First-principles data

Formula & Space group & System & Method & Remark & Result \\
\hline
Ca2LaVN4 & Pmn21, No. 31 & - & r2SCAN & without LO-TO splitting & top zone-centre optical mode 793 1/cm \\
MgZnSeS & P3m1, No. 156 & electron transport & r2SCAN + spin-orbit coupling & - & maximum power factor per unit relaxation time (PF/τ) at 300 K 1.8 ×10¹⁰ W/(m K² s); maximum power factor per unit relaxation time (PF/τ) at 600 K 4.8 ×10¹⁰ W/(m K² s); maximum power factor per unit relaxation time (PF/τ) at 900 K 8.6 ×10¹⁰ W/(m K² s) \\
Sc2Ir5SiB2 & P4/mbm & holes & r2SCAN + spin-orbit coupling & The undoped crystal's own electrons and holes change the coefficient by 10 μV/K or more up to 10²¹ per cm³ at 300 K, up to 10²¹ at 600 K and up to 10²¹ at 900 K, and the second set's often at heavier doping and lower temperature too. Those values, of which some even have their sign reversed, hang on the overlap, and on giving electrons and holes the same relaxation time. r2SCAN can close a real gap. HSE06 gives these bands no gap & S (900 K, doping 1e+18 cm⁻³) -53 μV/K; S (900 K, doping 1e+19 cm⁻³) -53 μV/K; S (900 K, doping 1e+20 cm⁻³) -54 μV/K; S (900 K, doping 1e+21 cm⁻³) -63 μV/K \\
ZnGaAlSe4 & I-4 & - & r2SCAN & - & elastic constant C16 -0.1 GPa \\
Ho3CuSiS7 & P63, No. 173 & - & r2SCAN & - & Frohlich constant for electrons 1.45; electron polaron stabilization energy 46 meV; electron-polaron mass m_pol 0.94 m_e; hole Fröhlich coupling constant 1.89; polaron binding energy E_p (holes) 60 meV; effective mass of the hole polaron 1.6 m_e \\
Cu2HgSiSe4 & I-42m & - & r2SCAN & - & 1D u_rms(Cu) at 298 K 0.137 Å; 1D u_rms(Hg) at 298 K 0.150 Å; 1D u_rms(Si) at 298 K 0.092 Å; 1D u_rms(Se) at 298 K 0.103 Å \\
Cu2Te2O5Br2 & P-4, No. 81 & - & r2SCAN & - & 1D u_rms(Cu) at 298 K 0.110 Å; 1D u_rms(Te) at 298 K 0.101 Å; 1D u_rms(Br) at 298 K 0.156 Å; 1D u_rms(O) at 298 K 0.120 Å \\
Tm2Cu(SO4)2(TeO3)2 & P-1, No. 2 & - & r2SCAN and HSE06 & - & high-frequency dielectric constant 3.32; lattice contribution to the permittivity ε_latt 6.13; n 1.82; refractive index anisotropy (Δn) 0.117; below-gap reflectance 0.085; electronic polarisability 28.4 Å³ per formula unit \\